DFT results

| compound | space group | case | theory | E(lowest empty d) − E_CBM (G0W0, r2SCAN starting point) [eV] |
|---|---|---|---|---|
| hexagonal FeInO3 | P63/mmc | start: r²SCAN | spin-polarised G0W0@r2SCAN | 0.00 |
| LiNiSbO4 | Imma | start: r²SCAN | spin-polarised G0W0@r2SCAN | 1.62 |
| trirutile Cr2WO6 | - | start: r²SCAN | spin-polarised G0W0@r2SCAN | 0.00 |
| CaCrTeO6 | P-31c | start: r²SCAN | spin-polarised G0W0@r2SCAN | 0.00 |
| inverse spinel nickel(II) aluminate | Imma | start: r²SCAN | spin-polarised G0W0@r2SCAN | 0.41 |
| Ni3O(OH)4 | P-3m1 | start: r²SCAN | spin-polarised G0W0@r2SCAN | 1.00 |
| Ba1 Cu2 O10 Pt1 Sr2 Y2 | Cm | start: r²SCAN | spin-polarised G0W0@r2SCAN | 0.00 |
| BaFeF4 | Cmc21 | start: r²SCAN | spin-polarised G0W0@r2SCAN | 0.09 |
| hematite (diiron trioxide) | - | start: r²SCAN | spin-polarised G0W0@r2SCAN | 0.00 |
| chromic fluoride | R-3c | start: r²SCAN | spin-polarised G0W0@r2SCAN | 0.00 |
| magnesium vanadium oxide (Mg5VO6) | C2/m | start: r²SCAN | spin-polarised G0W0@r2SCAN | 1.46 |